Calculated properties

transition-state theory on optB88-vdW//r²SCAN+rVV10 run on amorphous SiO2 with 4.1×10¹⁴ OH/cm², Mo(CO)6 adsorbed on a full inhibitor layer of butylphosphonic acid (bound by BuPO3H2 + OH* → PC4H10O3* + H2O; 3.4 per nm²), less one molecule per cell,, supercell area 1.45 nm², p_gas = 10 Pa (remark: not checked against measurements; one patch of a glass that a learned potential made; the slab has a lower form; with estimated vibrations) finished: log10 of the equilibrium fractional coverage by the intact molecule, ignoring reactions (250 °C) = -1.3
transition-state theory on r²SCAN+rVV10 run on amorphous Si3N4 surface with 4.3 NH2 nm⁻² and 4.3 NH nm⁻², tetrakis(dimethylamido)hafnium adsorbed on a full inhibitor layer of dichlorodimethylsilane (bound by SiMe2Cl2 + H* → SiC2H6Cl* + HCl; 2.6 per nm²), supercell area 1.16 nm², p_gas = 10 Pa (remark: not checked against measurements; one patch of a glass that a learned potential made; the slab has a lower form; with estimated vibrations) finished: log10 of the equilibrium fractional coverage by the intact molecule, ignoring reactions (250 °C) = -8.7
transition-state theory on r²SCAN+rVV10 run on W(110) (clean surface), tetrakis(dimethylamido)hafnium adsorbed on a full inhibitor layer of methanesulfonic acid (bound by MeSO3H → CH3SO3* + ½ H2; 6.1 per nm²), less one molecule per cell,, supercell area 1.48 nm², p_gas = 10 Pa (remark: not checked against measurements; its electronic state is in doubt; with estimated vibrations) finished: log10 of the equilibrium fractional coverage by the intact molecule, ignoring reactions (250 °C) = -8.3